First-principles data

At the r2SCAN meta-GGA level, MnAuNiAl (Pmmm) (remark: not the ground state; doubtful: it relaxed to a cell whose proportions differ from the given one's by over 8%) shows a density of states within about 0.2 eV of the Fermi level of 0.535 states/eV per atom, a mean Fermi velocity of 5.082 10⁵ m/s, a spin polarisation near the Fermi level of -35.72 %, a shear modulus (Hill average) of 45.68 GPa, a Young's modulus (Hill average) of 123.8 GPa and a largest spin moment on one atom of 3.989 μB.

At the r2SCAN+SOC level, BaSr3Pd (I4mm) shows a density of states within about 0.2 eV of the Fermi level of 0.663 states/eV per atom.